DFT (PBE) run on HfB2 [Cmmm] finished: lattice constant a = 3.144 angstrom, cell length b = 5.447 angstrom, length of lattice vector c = 3.492 angstrom, density = 11.11 g/cm^3, mean NN distance = 2.050 angstrom, mean bond length at the Hf site for 12-fold coordination = 2.519 angstrom [lab value: HfB2 (AlB2 type, P6/mmm): density 11.2 g/cm³ (X-ray density)]
r2SCAN+D4 run on InGaSb2 [P3m1], (11-20) surface, 4.5 Å film finished: calculated direct band gap = 1.547 eV [lab value: bulk Ga0.5In0.5Sb (alloy, F-43m): band gap 0.34 eV]
DFT (PBE) run on ZrTaC₂(110) surface [P4/mmm], 9.2-Å-thick slab finished: work function φ = 3.4 eV
rev-vdW-DF2 run on GeSb₂STe₃ [R3m], As on the Sb site (As_Sb) (next to 6 Te), sublattice concentration 1/8 finished: substitutional energy = 0.3 eV